Simulation summary

crystal; space group; method; electron-phonon resistivity at 300 K [uOhm cm]
TaRu; Pnma, No. 62; DFT (PBEsol); 48.4